Calculated properties

PBEsol predicts that C1 N3 V4 (Pm-3m) (uniaxially strained by -3.6% along [001], zero transverse strain) (remark: doubtful) has a total energy per atom referenced to zero strain of 30.04 meV atom⁻¹.

PET-MAD-S 1.6 (machine-learned potential) predicts that delta3-MoN ((0001) biaxial strain, ε = -1.2%) has a total energy per atom referenced to zero strain of 3.928 meV atom⁻¹ and an average in-plane stress (tensile positive) of -5.348 GPa.

CHGNet 0.3.0+D3(BJ) (machine-learned potential) gives S1 Se3 Sn1 Zr1 (P3m1) ((0001) biaxial strain, ε = -1%) a total energy per atom referenced to zero strain of 0.835 meV atom⁻¹ and an average in-plane stress (tensile positive) of -0.602 GPa.

PET-OMat-S (machine-learned potential) gives MoSiC2 (P3m1) (+3% uniaxial strain along [0001], other dimensions held) a total energy per atom referenced to zero strain of 12.22 meV atom⁻¹ and a longitudinal stress in uniaxial tension (+) or compression (−) of 11.03 GPa.